Simulation summary

beta-Co by PBE+SOC => magnetic moment 1.64 μB/atom [lab value: saturation moment per atom 1.7 μB (fcc, approximate value)]